Computed values

Calculations on a gain peak (mostly the C-C stretch of CH3 bonded to C) in the infrared difference spectrum (after less before, reacting groups only, field normal to the surface, 20 cm-1 line width) of the step O-H* + Hf(NEtMe)4 → O-Hf(NEtMe)3* + HNEtMe on amorphous SiO2 surface with 4.1 OH groups per nm² (A_cell = 1.5 nm²) with r²SCAN+rVV10 (remark: not checked against measurements; one small patch, and a learned potential made the glass; the product may have lower forms) yield an infrared intensity gained (per cell, as that of one line of the same height) of 28 km/mol.

Calculations on a gain peak (mostly the symmetric Ge-H stretch of GeH3 bonded to Ge) in the infrared difference spectrum (after less before, reacting groups only, field normal to the surface, 20 cm-1 line width) of the step GeH4(g) + Cl* → GeH3* + HCl(g) (at a surface Ge atom next to Si) on Si(001)(2×1)-Cl (A_cell = 2.4 nm²) with r²SCAN+rVV10 (remark: not checked against measurements; this method's intensities are noisy on Si and Ge, and weak ones by twofold or more; the product may have lower forms) yield an infrared intensity gained (per cell, as that of one line of the same height) of 16 km/mol.

Calculations on a gain peak (mostly the antisymmetric deformation of CH3 bonded to Al and Si) in the infrared difference spectrum (after less before, reacting groups only, field normal to the surface, 20 cm-1 line width) of the step SiMe3(NMe2) → SiMe3* + NMe2* on bare AlN(10-10) (0.9 nm² cell) with r²SCAN+rVV10 (remark: not checked against measurements; the product may have lower forms) yield an infrared intensity gained (per cell, as that of one line of the same height) of 3.6 km/mol.

Calculations on a gain peak (mostly the symmetric C-H stretch of CH3 bonded to Si) in the infrared difference spectrum (after less before, reacting groups only, field normal to the surface, 20 cm-1 line width) of the step O-H* + SiMe3Cl → O-SiMe3* + HCl on OH-terminated α-Al2O3(0001) with 15.3 bridging OH nm⁻² (A_cell = 1.4 nm²) with r²SCAN+rVV10 (remark: not checked against measurements; the product may have lower forms) yield an infrared intensity gained (per cell, as that of one line of the same height) of 8.4 km/mol.

Calculations on a gain peak (mostly the rock of CH3 bonded to C; the lower in wavenumber of 2 such) in the infrared difference spectrum (after less before, reacting groups only, field normal to the surface, 20 cm-1 line width) of the step Hf(NEtMe)4 → Hf(NEtMe)3* + NEtMe* on clean β-Si3N4(0001) surface (A_cell = 1.5 nm²) with r²SCAN+rVV10 (remark: not checked against measurements; the product may have lower forms) yield an infrared intensity gained (per cell, as that of one line of the same height) of 15 km/mol.

Calculations on a gain peak (mostly the antisymmetric C-H stretch of CH3 bonded to C; the lower in wavenumber of 2 such) in the infrared difference spectrum (after less before, reacting groups only, field normal to the surface, 20 cm-1 line width) of the step O-H* + Hf(NEtMe)4 → O-Hf(NEtMe)3* + HNEtMe on 2×1-reconstructed (100) face of germanium with each row consisting of identically oriented OH–Ge–Ge–H dimers (A_cell = 1.3 nm²) with r²SCAN+rVV10 (remark: not checked against measurements; this method's intensities are noisy on Si and Ge, and weak ones by twofold or more; the product may have lower forms) yield an infrared intensity gained (per cell, as that of one line of the same height) of 13 km/mol.